formula, symmetry, system, theory, remark, result
zirconium nickel antimonide (Zr₂Ni₂Sb), P4/mbm, "(100)-oriented surface, film thickness 10.2 Å", r2SCAN meta-GGA, -, average distance from each atom to its closest neighbor 2.555 Å; film thickness (nucleus to nucleus) 8.616 Å; minimum atomic pair distance r_min 2.375 Å
ordered Ga₀.₅Al₀.₅As₀.₅Sb₀.₅(010) slab, Pmm2, film thickness 18.8 Å, HISS, doubtful: it includes the strain energy of another functional's geometry, E_surf 0.7 J/m^2